HfAg₂RbCsSe₄ (space group P2, no. 3)
functional: r2SCAN+rVV10
volume per atom: 30.3 Å³/atom

Ga₃Rh₂NiTi₃ (space group P6̄2m, no. 189)
functional: DFT-r2SCAN
formation enthalpy: -0.74 eV atom⁻¹

HfPtCuGa (space group F-43m)
functional: DFT-r2SCAN
interband part of Im ε(ω) at a photon energy of 3 eV: 12
interband part of Im ε(ω) at a photon energy of 5 eV: 13

IrHf₄As (space group P4/mcc, no. 124)
functional: DFT-r2SCAN
interband part of Im ε(ω) at a photon energy of 3 eV: 12
interband part of Im ε(ω) at a photon energy of 5 eV: 12

BaSrZrSnO6 (space group F-43m)
functional: DFT-r2SCAN
absolute value of the nuclear quadrupole coupling constant of oxygen: 2.55 MHz
position of the highest-frequency peak in the oxygen NQR spectrum: 0.748 MHz

BiLa₃N (space group P1̄, no. 2)
functional: r2SCAN+rVV10
formation enthalpy: -1.14 eV atom⁻¹

NiZrTeO6 (space group P-31c)
functional: r2SCAN+U
electron effective mass in the ab plane: 0.55 m₀
electron mass parallel to the c-axis: 0.95 m₀

CaAgS₂O₈ (space group P1̄, no. 2)
functional: DFT-r2SCAN
net magnetization: 0.00 Bohr magnetons per atom